{"compound": "(001) rock-salt LaSb surface", "space_group": "No. 225", "system": "16.4 Å film", "method": "GGA-PBE", "average nearest-neighbour interatomic distance [Å]": 3.235, "z_max − z_min of the slab's atomic positions [Å]": 13.17, "shortest nearest-neighbor distance [Å]": 3.180}
{"compound": "Sn2Si2Ge3C", "space_group": "Cm", "system": "(010) surface, 9.7 Å film", "method": "GGA-PBE", "average nearest-neighbour interatomic distance [Å]": 2.253, "z_max − z_min of the slab's atomic positions [Å]": 9.136, "shortest nearest-neighbor distance [Å]": 1.865}
{"compound": "(001) TiO2 surface", "space_group": "No. 62", "system": "13.5 Å film", "method": "GGA-PBEsol", "average nearest-neighbour interatomic distance [Å]": 1.832, "z_max − z_min of the slab's atomic positions [Å]": 12.26, "shortest nearest-neighbor distance [Å]": 1.773}
{"compound": "(11-20) zeta-Nb4C3 surface", "system": "4.7 Å film", "method": "GGA-PBEsol", "average nearest-neighbour interatomic distance [Å]": 2.065, "z_max − z_min of the slab's atomic positions [Å]": 3.190, "shortest nearest-neighbor distance [Å]": 1.991}
{"compound": "VSn2PtS8", "space_group": "No. 3", "method": "PBE+D3(BJ)", "remark": "doubtful: the cell's symmetry or starting geometry may have kept it from a lower structure", "average nearest-neighbour interatomic distance [Å]": 2.410, "average interlayer distance d [Å]": 5.393}
{"compound": "(11-20) ordered AlAs0.5P0.5 surface", "space_group": "No. 156", "system": "9.8 Å film", "method": "LDA", "average nearest-neighbour interatomic distance [Å]": 2.362, "z_max − z_min of the slab's atomic positions [Å]": 8.405, "shortest nearest-neighbor distance [Å]": 2.285}
{"compound": "Bi5SbSeTe8", "space_group": "No. 8", "system": "two-dimensional (2D) nanosheet, 2 layers", "method": "PBE+D3(BJ)", "average nearest-neighbour interatomic distance [Å]": 3.057, "thickness d from the bottommost to the topmost atom [Å]": 17.62, "average interlayer distance d [Å]": 10.10}
{"compound": "(010) InS surface", "space_group": "No. 58", "system": "21.4 Å film", "method": "GGA-PBE", "average nearest-neighbour interatomic distance [Å]": 2.563, "z_max − z_min of the slab's atomic positions [Å]": 18.58, "shortest nearest-neighbor distance [Å]": 2.544}